{"formula": "Zn2MgS3", "sg": "Cmc2_1", "xc": "a calculation of effective masses (r²SCAN on HSE06's structure, without spin-orbit coupling)", "DOS effective mass of electrons m_de [mₑ]": 0.23, "valence-band DOS effective mass [mₑ]": 2.35, "direction-averaged hole mass [mₑ]": 1.45, "minimum energy separation to the next conduction band for states near the CBM [eV]": 0.86, "minimum directional electron effective mass [mₑ]": 0.22, "electron effective mass in the heaviest direction [mₑ]": 0.25}
{"formula": "Sc2CaS4", "sg": "Pnma", "xc": "r²SCAN", "DOS effective mass of electrons m_de [mₑ]": 0.83, "valence-band DOS effective mass [mₑ]": 1.27, "minimum energy separation to the next conduction band for states near the CBM [eV]": 0.17, "minimum directional electron effective mass [mₑ]": 0.36, "electron effective mass in the heaviest direction [mₑ]": 1.62, "splitting between the spin-up and spin-down conduction band minima [eV]": 0.00}
{"formula": "Sc2Ra2O5", "sg": "Pbam", "xc": "r²SCAN", "DOS effective mass of electrons m_de [mₑ]": 1.23, "valence-band DOS effective mass [mₑ]": 6.01, "minimum energy separation to the next conduction band for states near the CBM [eV]": 0.03, "minimum directional electron effective mass [mₑ]": 0.81, "electron effective mass in the heaviest direction [mₑ]": 2.16, "splitting between the spin-up and spin-down conduction band minima [eV]": 0.00}
{"formula": "ordered AgIn0.5Ga0.5TeSe", "sg": "C2", "xc": "r²SCAN, without spin-orbit coupling, at 300 K", "DOS effective mass of electrons m_de [mₑ]": 0.08, "valence-band DOS effective mass [mₑ]": 1.17}